Relaxed structures from a DFT study of Ge on Al's site next to Zr on Al's site in Al2O3 (R-3c)

They can include metastable forms and reference structures, such as a clean host or a free molecule. Learned potentials proposed many of the starting structures, and made any amorphous part.

A periodic cell (Al74GeO114Zr, charge -2), relaxed in r2SCAN:
190
Lattice="4.7594 10.9914 -4.332 7.1392 -9.6175 -4.332 -11.8986 -1.3739 -4.332" pbc="T T T"
O -0.739 -1.487 -11.907
O 1.621 0.073 -11.885
O -0.932 1.376 -11.907
Al 0.009 -0.002 -11.064
Al 2.379 1.374 -10.742
Al 0.014 -2.744 -10.584
Al -2.365 1.374 -10.588
O 3.092 -2.862 -9.763
O -4.005 -1.268 -9.761
O 5.495 -1.258 -9.758
O -1.458 -0.008 -9.758
O 3.306 0.011 -9.75
O 0.736 1.253 -9.75
O -1.646 2.874 -9.763
O 3.096 2.858 -9.75
O -1.643 -5.354 -9.741
O -3.826 -4.116 -9.737
O 0.916 -4.13 -9.749
O -1.642 -2.849 -9.748
O 0.719 -1.282 -9.736
O -4.003 1.265 -9.742
O 5.509 1.264 -9.736
O -3.823 4.117 -9.748
O 0.91 4.139 -9.737
O -1.656 5.393 -9.749
Al -4.758 -5.495 -8.89
Al 0.007 -5.508 -8.903
Al -2.366 -1.368 -8.906
Al 2.381 -1.355 -8.924
Al 7.127 -1.365 -8.906
Al 0.015 2.737 -8.924
Al 4.742 2.74 -8.924
Al -4.73 2.75 -8.899
Al -2.394 6.869 -8.903
Al -4.722 -8.251 -8.385
Al -2.373 -4.129 -8.423
Al 2.37 -4.131 -8.434
Al -4.752 -0.006 -8.429
Al 0.017 0.009 -8.413
Al 4.742 0.01 -8.413
Al 9.521 0.01 -8.423
Al -2.383 4.135 -8.434
Al 2.378 4.102 -8.413
Al -4.772 8.28 -8.385
O 3.858 -1.45 -7.66
O -0.806 1.505 -7.66
O 4.086 4.066 -7.66
O -0.875 -9.624 -7.553
O -3.128 -8.311 -7.553
O -5.49 -6.761 -7.572
O -0.723 -6.751 -7.575
O -3.298 -5.487 -7.575
O 1.458 -5.502 -7.585
O -5.485 -4.257 -7.576
O -0.728 -4.238 -7.586
O 4.013 -4.235 -7.583
O -3.086 -2.652 -7.579
O 1.634 -2.699 -7.58
O 6.423 -2.638 -7.586
O -5.575 -1.454 -7.599
O -0.934 -1.371 -7.581
O 8.599 -1.346 -7.579
O 1.63 -0.22 -7.569
O -7.501 -0.127 -7.586
O -3.117 -0.122 -7.586
O 6.413 -0.123 -7.581
O -5.437 1.512 -7.585
O 4.134 1.522 -7.569
O 8.793 1.489 -7.586
O -3.295 2.763 -7.583
O 1.374 2.819 -7.569
O 6.279 2.765 -7.58
O -5.476 4.026 -7.582
O 8.795 4.014 -7.585
O -0.775 4.055 -7.58
O -7.85 5.622 -7.576
O -3.115 5.61 -7.585
O 1.659 5.616 -7.581
O -5.679 6.869 -7.572
O -0.927 6.871 -7.586
O -3.106 8.122 -7.575
Al 4.78 -2.757 -6.751
Al -2.398 1.36 -6.751
Al 4.756 5.518 -6.751
Al -7.13 -6.876 -6.743
Al -2.387 -6.877 -6.732
Al 2.369 -6.875 -6.743
Al -4.719 -2.795 -6.738
Al -0.022 -2.759 -6.744
Al 9.539 -2.689 -6.738
Al -7.067 1.424 -6.73
Al 7.159 1.36 -6.744
Al -4.759 5.507 -6.743
Al 0.001 5.52 -6.744
Al -2.383 9.627 -6.732
Al 2.368 -9.607 -6.252
Al -4.763 -5.51 -6.252
Al -0.008 -5.509 -6.256
Al 4.73 -5.484 -6.255
Al 2.379 -1.511 -6.311
Al -7.044 -1.396 -6.27
Al -2.396 -1.386 -6.259
Al 7.157 -1.381 -6.259
Al -9.548 2.841 -6.27
Al -4.735 2.767 -6.255
Al -0.119 2.816 -6.311
Al 4.878 2.816 -6.311
Al 7.143 6.838 -6.255
Al -2.388 6.882 -6.256
Al 2.376 6.889 -6.259
Zr 2.379 1.374 -6.191
O 3.33 -0.24 -5.508
O 0.507 1.358 -5.508
O 3.301 3.003 -5.508
O 3.118 -8.133 -5.417
O 0.931 -6.882 -5.431
O 5.649 -6.843 -5.416
O -1.659 -5.604 -5.426
O 3.097 -5.617 -5.416
O 7.858 -5.591 -5.38
O -8.798 -4.052 -5.416
O -4.027 -4.024 -5.416
O 0.716 -4.036 -5.41
O 5.497 -4.025 -5.417
O -6.195 -2.77 -5.409
O -1.476 -2.768 -5.429
O 3.311 -2.83 -5.428
O -8.713 -1.594 -5.405
O -4.032 -1.499 -5.405
O 0.702 -1.53 -5.435
O 5.542 -1.538 -5.41
O -6.392 0.111 -5.38
O -1.724 0.09 -5.41
O -3.855 1.373 -5.417
O 5.733 1.373 -5.435
O -8.542 1.495 -5.405
O -6.371 2.651 -5.416
O -1.727 2.668 -5.428
O -4.034 4.248 -5.416
O 0.703 4.278 -5.435
O 5.554 4.283 -5.428
O -1.475 5.519 -5.41
O 3.319 5.569 -5.41
O 0.72 6.784 -5.429
O 5.496 6.773 -5.417
O 3.097 8.362 -5.405
O 0.908 9.621 -5.416
Al -9.519 0 -5.288
Al 4.766 -8.231 -4.571
Al -2.382 -4.137 -4.574
Al 2.367 -4.149 -4.567
Al -4.76 -0.002 -4.558
Al -0.072 -0.043 -4.57
Al 4.832 -0.04 -4.57
Al -2.397 4.146 -4.567
Al 2.378 4.205 -4.57
Al 4.757 8.244 -4.558
Al 2.392 -6.874 -4.102
Al -4.77 -2.751 -4.091
Al -0.01 -2.752 -4.097
Al 4.762 -2.771 -4.099
Al -7.165 1.345 -4.053
Al -2.402 1.383 -4.099
Al 0.001 5.506 -4.097
Al 4.778 5.509 -4.099
Ge 2.379 1.374 -3.447
O 1.66 -5.398 -3.251
O -0.928 -4.11 -3.254
O 3.845 -4.141 -3.25
O 1.647 -2.918 -3.253
O -0.852 -1.316 -3.267
O 1.26 -0.311 -3.254
O -3.129 2.862 -3.25
O 1.48 3.185 -3.254
O -0.971 4.153 -3.253
O 1.666 5.517 -3.267
O -3.134 -2.871 -3.247
O -5.483 -1.27 -3.243
O 4.058 -1.294 -3.23
O -3.324 0.008 -3.244
O -5.49 1.265 -3.24
O -0.77 1.253 -3.23
O 3.85 4.162 -3.23
Al 2.386 -1.462 -2.398
Al -2.442 -1.386 -2.406
Al -0.08 2.786 -2.398
Al -0.067 -0.072 -1.938
O -1.682 -0.12 -1.077
O 0.596 1.473 -1.073
O 0.912 -1.391 -1.048
